Calculated properties

crystal	symmetry	case	functional	remark	result
monoclinic zirconia	P2$_1$/c	C atom occupying an O lattice site adjacent to a Ca atom occupying a Zr lattice site, charge +4, at a 3-fold site of O, C1 symmetry, local vibrational mode: the highest of 4	PBEsol at r²SCAN's lattice	its lab check passed, but had no case like this	harmonic wavenumber 1520 cm-1
clean Cu(111) surface	-	W atom (in ClO2W; bonded to 2 O and Cl, and to Cu of the surface) of reacted WO2Cl2 (split into ClO2W (on Cu) and Cl (on Cu)), θ = 1.14 nm⁻²	r²SCAN on r²SCAN+rVV10 geometries	other products may be lower	Bader charge of W (ground state) 2.05 e; Bader charge of W (with the core hole, counting its charge) 1.63 e; adsorbate's gain of Bader electrons with the core hole (which overstates the charge transfer) 1.15
monoclinic HfO2	P21/c	S on O's site next to a vacancy of O, charge +1, spin 1/2, on the O site with 3 Hf at a mean 2.08 Å and the O site with 3 Hf at a mean 2.08 Å, about C1 symmetry, nucleus: Hf with 7 O at 2.04 to 2.24 Å, 3.47 Å from the atom with the most spin	PBEsol on HSE06 geometries	-	net spin on the atom (in its Voronoi cell) 0.005 electrons
nitrogen vacancy near the interface of (0001)-oriented GaN with Al$_2$SiO$_5$	-	1.5 Å into GaN from interface 1, Ga-face GaN (0001) / Al$_2$SiO$_5$, 4-fold Ga coordination	HSE06	one site in one model; the defect moves or rebonds away from this site; this method missed its lab check	effective correlation energy U (charge 0) -0.68 eV
gas-phase dissociative electron attachment e⁻ + Ti(CH2tBu)Cl3 → Ti(CH2tBu)Cl2⁻ (rearranged) + Cl	-	-	r²SCAN-D4//ωB97X-D3(BJ)	not checked against measurements	thermochemical threshold energy at 0 K 3.05 eV
N substituting for O near the a-Al$_2$O$_3$/a-InGa$_3$Zn$_2$O$_8$ interface	-	mixed Al/Ga/Zn coordination (1/1/1), 0.2 Å inside a-InGa$_3$Zn$_2$O$_8$ from interface 1	HSE06	one site in one model; the glass itself may hold the carrier; this method missed its lab check	transition level above valence band of amorphous InGa3Zn2O8 (0/-1) 2.44 eV; transition level below conduction band of amorphous InGa3Zn2O8 (0/-1) 0.42 eV; transition level above valence band of amorphous Al2O3 (0/-1) 2.18 eV; transition level below conduction band of amorphous Al2O3 (0/-1) 3.26 eV
adsorbed SiH$_3$(NiPr$_2$) on hydroxylated bixbyite-type In$_2$O$_3$(111), 3.4 bridging OH/nm²	-	0.56 intact molecules per nm²	r²SCAN+rVV10	at best metastable, as a reacted form is lower in r2SCAN+rVV10; a bond of the surface opens	deformation energy of the surface 0.94 eV; deformation energy of the adsorbate 1.68 eV; interaction energy of the deformed adsorbate and surface -3.72 eV; nonlocal dispersion term of the adsorption energy -0.53 eV
In-Ga-O in the amorphous phase (In:Ga at. ratio 2:1)	-	O atom (neighbours Ga at 1.84 Å (which has 4 O), Ga at 2.05 Å (5 O), In at 2.21 Å (6 O), In at 2.43 Å (6 O); 2.68 Å from the defect) at an O vacancy (charge 0; the missing O was bonded to 1 In and 2 Ga; nearest metals Ga at 1.5 Å, In at 2.1 Å, Ga at 2.1 Å, In at 3.0 Å and In at 3.5 Å)	LAK ΔSCF on r²SCAN geometries	not checked against measurements; a learned potential made the glass	core-level O 1s binding-energy shift (relative to its element's mean in the defect-free film) 0.68 eV
amorphous In-Ga-Zn-O (In:Ga:Zn = 3:1:1)	-	O atom (bonded to 3 In and 1 Zn; 3.00 Å from the defect) at an O vacancy holding one H (charge -1; as H on metal; the missing O was bonded to 2 In and 1 Ga; nearest metals In at 2.0 Å, Ga at 2.2 Å, In at 2.3 Å, In at 3.4 Å and Ga at 3.6 Å)	LAK on r²SCAN geometries	such values missed their lab check; a learned potential made the glass; metals trap two of the electrons, and in HSE06 such forms are almost never as stable as charge +1; the sign means little, as η is near 1	quadrupole coupling C_Q of ¹⁷O -3.56 MHz
amorphous In-Ga oxide (In:Ga = 3:1)	-	Ga atom (bonded to 6 O; 2.60 Å from the defect) at interstitial H (charge +1; as a hydroxyl; nearest metals In at 2.6 Å, Ga at 2.6 Å, Ga at 2.7 Å, In at 2.9 Å and In at 2.9 Å)	LAK on r²SCAN geometries	such values missed their lab check; a learned potential made the glass	quadrupole coupling C_Q of ⁷¹Ga 14.8 MHz
diamond cubic Si	Fd-3m	Ga on Si's site next to S on Si's site, charge 0, spin 1/2, about C3v symmetry, nucleus: Si with 4 Si at 2.35 to 2.37 Å, 3.78 Å from the atom with the most spin, mean of 6 alike	DD-PBE0 on HSE06 geometries	probably depends on the cell's size; the isotropic part lacks core polarization	isotropic ²⁹Si hyperfine coupling a -16.5 MHz; axial ²⁹Si hyperfine coupling b (A∥ = a + 2b) -0.83 MHz
In-Zn-O in the amorphous phase (In:Zn at. ratio 1:5)	-	O atom (of those within 4 Å) whose 1s level changes most at interstitial H (charge -1)	LAK ΔSCF on r²SCAN geometries	not checked against measurements; a learned potential made the glass; some sites aren't minima in HSE06; some sites include a lasting rearrangement of the glass; most sites probably have a lower form	scatter (1σ) of the core-level O 1s binding-energy shift (over 24 sites) 0.38 eV
PH$_3$ adsorbed on H-terminated Ge(111), with one H on each top Ge atom	-	0.80 intact molecules per nm²	rev-vdW-DF2//r²SCAN+rVV10	not checked against measurements	adsorption energy (negative if bound) -0.13 eV
hexagonal vanadium aluminum carbide	P6$_3$/mmc	V_C–B complex, B neighboring 6 V, incl. C vacancy formation, μ_B from B$_2$H$_6$ with H$_2$ as product, μ_C from pure C	r2SCAN	not checked against measurements	solution energy (without zero-point energy) 0.91 eV; solution energy (with zero-point energy) 0.60 eV
Ta diffusion along the Σ5 (310)[001] symmetric tilt grain boundary in bcc Mo	-	-	PBEsol	the same calculation in r2SCAN missed its lab check	segregation energy from its most stable site in bulk Mo (negative if bound) 0.03 eV
4H-SiC	P63mc	P on C's site next to interstitial O, 4H polytype, charge 0, spin 1/2, on the quasi-cubic site of C, about C1 symmetry, nucleus: Si with 4 C at 1.91 to 1.93 Å, 3.18 Å from the atom with the most spin	HSE06	this charge is never the stable one; probably depends on the cell's size; sensitive to the k-mesh; the isotropic part lacks core polarization	principal ²⁹Si hyperfine value (smallest in size) -48.9 MHz; principal ²⁹Si hyperfine value (middle in size) -49.2 MHz; principal ²⁹Si hyperfine value (largest in size) -50.2 MHz